Simulation summary

| crystal | system | functional | magnitude of the dipole moment [D] |
|---|---|---|---|
| gaseous Ru(cymene) | cymene: p-cymene | ωB97X-V | 0.45 |